First-principles data

Formula; System; Theory; Remark; Impurity segregation energy to the cleaved TiN face from substitutional solution in bulk MoSi₂ (negative favours segregation) [eV]
chlorine substituted on an Si site at the coincidence interface of tetragonal MoSi₂(110) with TiN(001); one solute atom per 1.06 nm², matched at 6:12 surface cells, rotated by 1.7°, TiN strained by 2.7% and -3.8%; r²SCAN; "not checked against measurements; an idealized interface, with no sites tried inside the TiN"; -5.35